Computed values

r²SCAN run on amorphous In-Ga-Zn-O (In:Ga:Zn = 1:3:2), Ga atom (bonded to 4 O at 1.79 to 1.88 Å), quenched sample no. 3, free of defects (remark: such values missed their lab check; a learned potential made the glass; the sign means little, as η is near 1) finished: quadrupole coupling C_Q of ⁷¹Ga = -16.1 MHz, field-gradient asymmetry η = 0.94
harmonic transition-state theory on rev-vdW-DF2 run on reaction Si2* → 2 Si* on Si-terminated Mo3Si(110) (remark: this method missed its lab check on barriers) finished: log10 of the forward rate constant in s⁻¹ (200 °C) = 8.1, log10 of the forward rate constant in s⁻¹ (300 °C) = 8.9, log10 of the forward rate constant in s⁻¹ (400 °C) = 9.5, log10 of the backward rate constant in s⁻¹ (300 °C, per site at unit coverages) = 8.9
rev-vdW-DF2//r²SCAN+rVV10 run on otherwise adsorbate-free Si(001)-(2×1), reaction BH* → B* + H* (decomposition of an adsorbed fragment; the group's H moves to a surface Si atom that is two bonds from its site) bridging the two atoms of one dimer (Si and Si), 2.36 nm² surface cell (remark: r2SCAN+rVV10 missed its lab check on barriers) finished: activation barrier = 1.63 eV, reverse barrier = 0.96 eV
r²SCAN+rVV10 run on polar orthorhombic (Pca21) HfO2 with Ti on 6.25% of the cation sites, (111) film at -2% biaxial strain, one quasi-random Hf30Ti2O64 cell (remark: not checked against measurements) finished: lattice constant a = 5.174 Å, lattice constant b = 4.961 Å, lattice constant c = 4.994 Å